DFT results

A substitutional C impurity at the Si site paired with a substitutional N impurity at the O site in alpha-quartz silicon(IV) oxide (charge -1, C1 symmetry, local vibrational mode: the highest of 4, shared by the defect's C and N) was studied in PBEsol at r²SCAN's lattice (remark: its lab check passed, but had no case like this; the structure may be metastable in r2SCAN), where its harmonic wavenumber equals 1429 cm-1. Within B2GP-PLYP-D3(BJ)//ωB97X-D3(BJ), gaseous TeH(iPr) (name: hydrido(isopropyl)tellurium) (remark: not checked against measurements) is found to have a vertical ionization energy of 8.09 eV, an adiabatic ionization energy of 8.04 eV, an adiabatic electron affinity (the anion is in loosely held pieces) of 0.07 eV and an anion vertical detachment energy (the anion is in loosely held pieces) of 2.08 eV. Within HSE06-D3//r²SCAN+rVV10, HfF$_{4}$ on the Si(100)-(2×1):Cl surface, one Cl on every dimer atom (molecularly adsorbed at 0.85 per nm²) (remark: not checked against measurements; at best metastable, as a reacted form is lower in r2SCAN+rVV10) is found to have an adsorption energy (negative if bound) of -0.51 eV. the aqueous cleavage of the Ge-S bond of Ge(OH)3-SGeH3 (a cluster model of sulfur-passivated germanium) by H2O2 (keeping its O-O bond) (microsolvated by 3 extra waters, 1 mol/L etchant, associative route) was studied in ωB97M-V/C-PCM//B3LYP-D4 (remark: this method missed its lab check), where its Gibbs energy of the product complex relative to the separated reactants (25 °C) equals 49.7 kJ/mol. Within B2GP-PLYP-D3(BJ)//ωB97X-D3(BJ), the gas-phase dissociative electron attachment e⁻ + PtHMe3 → PtMe3⁻ + H (remark: not checked against measurements) is found to have a thermochemical threshold energy at 0 K of 0.34 eV. The 36 Ga atoms in a-InGaO (In:Ga = 1:1) (non-defective cell, melt-quench realization 2) was studied in HSE06 on r²SCAN geometries (remark: such values missed their lab check; a learned potential made the glass), where its mean size of the quadrupole coupling C_Q of ⁷¹Ga (over all) equals 18.2 MHz, its mean size of the quadrupole coupling C_Q of ⁷¹Ga (over the 16 bonded to 4 O) equals 17.9 MHz and its mean size of the quadrupole coupling C_Q of ⁷¹Ga (over the 19 bonded to 5 O) equals 19.0 MHz. C on Si's site near the interface of SiO2 on the polar faces of 4H-SiC (3.2 Å into the 4H-SiC from interface 1, the Si face, (0001), of 4H-SiC against SiO2, at a site bonded to 4 C) was studied in HSE (remark: one site in one model), where its net spin moment (charge state -1) equals 1 μB, its length of the C atom's shortest bond, to C (charge state -1) equals 1.572 Å, its intrinsic atomic orbital (IAO) charge of the C atom (charge state -1) equals -0.74 e and its largest Hirshfeld spin of one atom, on C (charge state -1) equals 0.49 μB. An O atom (bonded to 2 In and 2 Zn; 3.26 Å from the defect) at an O vacancy (charge +2; the missing O was bonded to 3 In and 1 Ga; nearest metals Ga at 1.6 Å, In at 2.1 Å, In at 2.5 Å, In at 2.8 Å and In at 3.3 Å) in amorphous In-Ga-Zn-O (In:Ga:Zn = 4:1:1) was studied in r²SCAN (remark: such values missed their lab check; a learned potential made the glass), where its quadrupole coupling C_Q of ¹⁷O equals -2.15 MHz and its field-gradient asymmetry η equals 0.80. Within r²SCAN+rVV10, the reaction CH3* + H* → CH4(g) (recombinative desorption) at two neighbouring top atoms (Ga-CH3 and Ga-H) on biaxially strained (−1.5%) GaN(0001) with H termination outside the reaction site (θ_H = 0.75 ML, cell area 1.02 nm²) (remark: this method missed its lab check on barriers) is found to have an activation barrier of 2.54 eV and a reverse barrier (from the adsorbed products) of 0.44 eV. Within HSE, wurtzite AlN alloyed with In at 50% of the cation sites (0 GPa, Al$_{24}$In$_{24}$N$_{48}$ quasirandom supercell, single configuration, one polar domain) (remark: not checked against measurements) is found to have an elastic constant C11 of 300 GPa, an elastic constant C12 of 125 GPa, an elastic constant C13 of 102 GPa, an elastic constant C33 of 305 GPa and an elastic constant C44 of 80 GPa. the perovskite polymorph of KNbO$_{3}$ (pseudomorphic (001) layer, in-plane strain ε$_{xx}$ = ε$_{yy}$ = -2%, P4mm, pseudocubic axes b ≥ a, one domain, constant-strain conditions at 0 K) was studied in LDA (remark: the same calculation in r2SCAN+rVV10 missed its lab check; the cell is polar, so this may be a frozen ferroelectric's response; r2SCAN+rVV10 missed a lab check of how strain shifts anatase's soft mode), where its polarization induced by 1 MV/cm (normal to the film, in the softer sense) equals 1.60 μC/cm² and its energy density stored at 1 MV/cm (normal to the film, in the softer sense) equals 0.81 J/cm³. Within HSE, a substitutional Si impurity at the O site in dysprosium sesquioxide (Dy$_{2}$O$_{3}$) [Ia$\bar{3}$] (remark: this charge state isn't settled) is found to have a distance from the Si atom to its nearest neighbour, O (charge +3) of 1.67 Å, a displacement of the Si atom from the lattice site (charge +3) of 2.45 Å, a distance from the Si atom to its nearest neighbour, O (charge 0) of 1.81 Å, a displacement of the Si atom from the lattice site (charge 0) of 1.45 Å, a distance from the Si atom to its nearest neighbour, Dy (charge -2) of 2.52 Å and a displacement of the Si atom from the lattice site (charge -2) of 0.87 Å.